Simulation summary

## Ir2Sb5O12 (C2/m), on the lattice of Ir2Bi5O12
MS1 results
DOS near EF (about ±0.4 eV): 0.278 states/eV per atom

## Ba1 F6 Sn1 (Fm-3m, No. 225), under biaxial strain of -0.8% in the (111) plane
DFT-PBEsol results
computed lowest direct band-gap energy E_dir: 5.892 eV

## Hf1 S8 Sn2 Zr1 (C2/m, No. 12)
GLLB-SC results
computed lowest direct band-gap energy E_dir: 1.329 eV

## SrLa2Pd9 (R-3m), at 8 GPa
DFT-PBEsol results
DOS near EF (about ±0.4 eV): 0.562 states/eV per atom

## Mn3FeNi12 (Im-3m)
MACE-MPA-0 (machine-learned potential) results
min. optical phonon freq. at Γ (imag. as negative): 136.1 cm-1

## As1 Co4 P3 S4 (Cm, No. 8)
Hartree-Fock results
remark: doubtful
computed VBM–CBM gap: 8.2 eV

## Cr1 F6 Ni1 (R-3, No. 148), ε_biax = -3% in the (0001) plane, all other strains zero
DFT-PBEsol results
net spin moment: 0.0 μ_B/atom

## Al4 Ga4 S1 Se7 (P3m1, No. 156)
HSE06+D3 results
computed lowest direct band-gap energy E_dir: 2.064 eV

## rutile VO2, ↑↓↑↓ spin order
LDA (VWN) results
remark: doubtful
maximum local spin moment: 0.000 Bohr magnetons

## Mo1 Re1 S2 Se2 (R3m, No. 160)
vdW-DF-cx results
computed VBM–CBM gap: 0.0 eV

## SnGe4S3Te2 (R3m), +1.6% biaxial strain in the (0001) plane
DFT (LDA) results
remark: doubtful: the gap is so narrow that the bands may be inverted
electron effective mass m*: 0.11 m_0

## Se5 Te3 V4 (Pm, No. 6)
DFT-r2SCAN results
E_form: -0.6 eV per atom

## NbCo3Al2 (P4/mmm)
SevenNet-0 (machine-learned potential) results
single-crystal elastic constant C44: 58.99 GPa
Voigt-Reuss-Hill Poisson ratio ν_VRH: 0.404
aggregate compressional wave velocity VP: 5.960 km/s
transverse wave speed cT in a polycrystalline solid: 2.393 km/s
Debye temperature derived from elastic moduli: 346.1 K

## Ga1 I3 Na2 (C2/c, No. 15)
MACE-MPA-0 (machine-learned potential) results
E_form: -1.1 eV per atom

## 6H-ZnS (P63mc, No. 186)
MN12-SX results
computed VBM–CBM gap: 3.1 eV
measured: band gap 3.84 eV (6H)

## Al3 B3 N3 P2 Sb1 (P31m, No. 157), under biaxial strain of -0.75% in the (0001) plane
DFT-HSE06 results
average volume per atom: 12 Å3/atom